Computed values

compound  system  functional  remark  result
aminated monoclinic HfO₂(001) with 3.8 × 10¹⁴ cm⁻² bridging NH₂ and 3.8 × 10¹⁴ cm⁻² bridging OH  reaction [C6H6N]* + MoO2Cl2 → Cl* + [C6H6N]MoO2Cl at a full inhibitor layer of aniline (bound by aniline + NH2* → C6H6N* + NH3; 3.8 per nm²), less one molecule per cell,, 1.06 nm² cell  r2SCAN+rVV10  not checked against measurements; in the adsorbed product the ligand only bridges to the surface; the slab has a lower form  reaction energy to the adsorbed products, relative to the separated reactants -1.24 eV
bare (100) face of TiN  reaction [C2H6N]* + RuCpEt(CO)2 → [C2H6N]Ru(C5H5)Et(CO)* + CO (RuCpEt(CO)2 = dicarbonyl(cyclopentadienyl)(ethyl)ruthenium) at a full inhibitor layer of bis(dimethylamino)dimethylsilane (bound by SiMe2(NMe2)2 → SiC4H12N* + C2H6N*; 1.1 per nm²), 1.78 nm² cell  r2SCAN+rVV10  not checked against measurements  reaction energy to the adsorbed products, relative to the separated reactants 0.01 eV; reaction energy to the fully separated products, referenced to the separated reactants 0.94 eV
hydroxylated SiO₂(101) in the α-cristobalite phase with 4.9 single (Q³) silanol sites per nm²  reaction Mo(PhEt)2 → Mo(PhEt)* + PhEt (Mo(PhEt)2 = bis(ethylbenzene)molybdenum), 1.63 nm² cell  rev-vdW-DF2//r2SCAN+rVV10  not checked against measurements  reaction energy to the fully separated products, referenced to the separated reactants 2.36 eV
bare Mo(110)  reaction Si(OH)(OtBu)3 → Si(OtBu)3* + OH* (Si(OH)(OtBu)3 = tris(tert-butoxy)(hydroxy)silane) at a full inhibitor layer of aniline (bound by aniline → C6H6N* + ½ H2; 2.6 per nm²), less one molecule per cell,, 1.54 nm² cell  rev-vdW-DF2//r2SCAN+rVV10  not checked against measurements  reaction energy to the adsorbed products, relative to the separated reactants -0.74 eV
bare Cu(111) slab  reaction Hf(MeCp)2Me2 → Hf(MeCp)2Me* + Me* (Hf(MeCp)2Me2 = dimethylbis(methylcyclopentadienyl)hafnium) at a full inhibitor layer of butanethiol (bound by BuSH → C4H9S* + ½ H2; 6.1 per nm²), 1.48 nm² cell  r2SCAN+rVV10  not checked against measurements; a product has no bond to the surface, and might desorb; a surface atom is drawn up, over an unknown barrier  reaction energy to the adsorbed products, relative to the separated reactants 2.23 eV
bare Ru(0001) slab  reaction Hf(NMe2)4 → C8H23HfN4* + H* (by C-H scission; Hf(NMe2)4 = tetrakis(dimethylamido)hafnium) at a full inhibitor layer of CF3C2H4SH (bound by CF3C2H4SH → C3H4SF3* + ½ H2; 5.7 per nm²), less one molecule per cell,, 1.57 nm² cell  r2SCAN+rVV10  not checked against measurements; a product has no bond to the surface, and might desorb; the reference layer relaxed to a lower form  reaction energy to the adsorbed products, relative to the separated reactants 0.26 eV
bare W(110)  reaction HfCl4 → HfCl3* + Cl* at a full inhibitor layer of imidazole (bound by imidazole → C3H3N2* + ½ H2; 6.1 per nm²), less one molecule per cell,, 1.48 nm² cell  optB88-vdW//r2SCAN+rVV10  not checked against measurements; the inhibitors move aside, over an unknown barrier  reaction energy to the adsorbed products, relative to the separated reactants -1.24 eV
native oxide of molybdenum, modeled as amorphous MoO₃ with 4.1 OH per nm²  reaction [C2H3O2]* + MoCl5 → Cl* + [C2H3O2]MoCl4* at a full inhibitor layer of acetic acid (bound by AcOH + OH* → C2H3O2* + H2O; 4.1 per nm²), 1.46 nm² cell  optB88-vdW//r2SCAN+rVV10  not checked against measurements; a structure isn't fully relaxed; one patch of a glass that a learned potential made; the reference layer relaxed to a lower form  reaction energy to the adsorbed products, relative to the separated reactants -1.09 eV
amorphous Si3N4 with 4.3 NH2 and 4.3 NH per nm², carrying the product of N-H* + Ru(EtCp)(NC4H4) → N-Ru(EtCp)* + pyrrole  reaction Ru(EtCp)* + H2 → RuH(EtCp)* + H* (with that H on an atom that held the fragment), 1.16 nm² cell  HSE06-D3(BJ)//r2SCAN+rVV10  not checked against measurements; its edge-sharing tetrahedra may be unusually reactive; one patch of a glass that a learned potential made; the precursor's own reaction is doubtful; the slab has a lower form  reaction energy to the adsorbed products, relative to the separated reactants -0.38 eV
wurtzite CoO(0001) with 5.7 bridging OH per nm² (a model of cobalt's native oxide)  reaction O-H* + SiMe2(NMe2)2 → O-SiMe2(NMe2)* + HNMe2 (SiMe2(NMe2)2 = bis(dimethylamino)dimethylsilane), 1.40 nm² cell  r2SCAN+rVV10  not checked against measurements  reaction energy to the adsorbed products, relative to the separated reactants -1.68 eV; reaction energy to the fully separated products, referenced to the separated reactants -1.21 eV; energy of desorption of the volatile product 0.47 eV
wurtzite ZnO(0001) surface hydroxylated with 5.6 OH/nm² at bridging sites  reaction O-H* + MoF6 → O-MoF5* + HF (with that O pulled off the surface in the product's settled form), 1.08 nm² cell  rev-vdW-DF2//r2SCAN+rVV10  not checked against measurements; the polar slab has an unscreened field  reaction energy to the adsorbed products, relative to the separated reactants -2.26 eV; reaction energy to the fully separated products, referenced to the separated reactants -1.72 eV; ΔE, separated reactants → separated products, annealed surface -1.95 eV; energy of desorption of the volatile product 0.54 eV
clean distorted cubic-phase TaN(100)  reaction RuCpEt(CO)2 → C9H9O2Ru* + H* (by C-H scission, on the surface's metal atoms; RuCpEt(CO)2 = dicarbonyl(cyclopentadienyl)(ethyl)ruthenium), 1.54 nm² cell  optB88-vdW//r2SCAN+rVV10  not checked against measurements; a structure isn't fully relaxed; its electronic state is in doubt; the ideal slab's distortion is peculiar to this cell  reaction energy to the adsorbed products, relative to the separated reactants -2.88 eV
disordered RuO₂ on Ru(0001) with an OH density of 3.8 nm⁻² (ruthenium native-oxide model)  reaction O-H* + HfCp(OMe)3 → O-Hf(C5H5)(OMe)2* + MeOH (HfCp(OMe)3 = (cyclopentadienyl)trimethoxohafnium), 1.57 nm² cell  rev-vdW-DF2//r2SCAN+rVV10  not checked against measurements; a structure isn't fully relaxed; its electronic state is in doubt; one patch of a glass that a learned potential made; the path is probably at a poor site  reaction energy to the adsorbed products, relative to the separated reactants -1.42 eV; energy of desorption of the volatile product 0.99 eV
amorphous Al2O3 with 7.2 OH per nm²  reaction O-H* + InMe3 → O-InMe2* + CH4 (InMe3 = trimethylindium) at a full inhibitor layer of (dimethylamino)trimethylsilane (bound by SiMe3(NMe2) + H* → SiC3H9* + C2H7N; 2.7 per nm²), 1.11 nm² cell  rev-vdW-DF2//r2SCAN+rVV10  not checked against measurements; one patch of a glass that a learned potential made; the slab has a lower form  reaction energy to the adsorbed products, relative to the separated reactants -1.74 eV
OH/H-terminated Si₀.₅Ge₀.₅(100) (Si-OH and Ge-H on every dimer, alternating from side to side along the row)  reaction Ge-H* + Ru(tmm)(CO)3 → Ge-Ru(CO)3(tmm·H)* (Ru(tmm)(CO)3 = tricarbonyl(trimethylenemethane)ruthenium) at a full inhibitor layer of (dimethylamino)trimethylsilane (bound by SiMe3(NMe2) + H* → SiC3H9* + C2H7N; 3.3 per nm²), less one molecule per cell,, 1.22 nm² cell  rev-vdW-DF2//r2SCAN+rVV10  not checked against measurements; one random arrangement of the alloy  reaction energy to the adsorbed products, relative to the separated reactants 0.96 eV
amorphous WO₃ with 4.1 × 10¹⁴ OH/cm² (model of W native oxide)  reaction Mo(cht)(CO)3 → C10H7MoO3* + H* (by C-H scission; Mo(cht)(CO)3 = tricarbonyl(cycloheptatriene)molybdenum), 1.46 nm² cell  HSE06-D3(BJ)//r2SCAN+rVV10  not checked against measurements; one patch of a glass that a learned potential made  reaction energy to the adsorbed products, relative to the separated reactants 0.19 eV